Computed values

r²SCAN on HSE06 geometries gives Fe at an interstitial site (Fe_i) in 4H-carborundum in P6_3mc (4H polytype, charge +1, spin 3/2, about C3v symmetry, nucleus: C with 4 Si at 1.88 to 1.89 Å, 4.99 Å from the atom with the most spin, mean of 3 alike) a N↑ − N↓ in the atom's Voronoi cell of 0.004 electrons.
PBEsol on HSE06 geometries predicts that Pt on Si's site next to interstitial C in diamond cubic Si in Fd-3m (charge +1, spin 1/2, about Cs symmetry, nucleus: Si with 4 Si at 2.34 to 2.36 Å, 3.19 Å from the atom with the most spin, mean of 2 alike) has a N↑ − N↓ in the atom's Voronoi cell of 0.036 electrons.
HSE06 gives the O-C pair (O_i–C_N) in beta-trisilicon tetranitride in P6_3/m (charge 0, spin 1/2, on the N site with 3 Si at a mean 1.74 Å, about Cs symmetry, nucleus: Si with 4 N at 1.73 to 1.74 Å, 4.81 Å from the atom with the most spin, mean of 2 alike) a N↑ − N↓ in the atom's Voronoi cell of 0.003 electrons, a spin-up minus spin-down s occupation in the atom's PAW sphere of 0.001 electrons, a net p-electron spin within the atom's projector augmented-wave sphere of 0.001 electrons and a d-projected spin magnetization within the atom's PAW sphere of 0.001 electrons.
DD-PBE0 on HSE06 geometries predicts that an O monovacancy (V_O) in monoclinic hafnium(IV) oxide (charge -2, spin 1, on the O site with 4 Hf at a mean 2.20 Å, about C1 symmetry, nucleus: Hf with 6 O at 2.09 to 2.25 Å, 3.25 Å from the atom with the most spin) (remark: the ground state is unsure) has a N↑ − N↓ in the atom's Voronoi cell of 0.302 electrons.
HSE06 predicts that a S-on-O substitution (S_O) in alpha-quartz silicon(IV) oxide (charge +1, spin 1/2, about C1 symmetry, nucleus: Si with 3 O at 1.58 to 1.59 Å and 1 S at 2.17 Å, 2.17 Å from the atom with the most spin, mean of 2 alike) has a N↑ − N↓ in the atom's Voronoi cell of -0.003 electrons, a spin-up minus spin-down s occupation in the atom's PAW sphere of -0.002 electrons, a net p-electron spin within the atom's projector augmented-wave sphere of -0.006 electrons and a d-projected spin magnetization within the atom's PAW sphere of -0.002 electrons.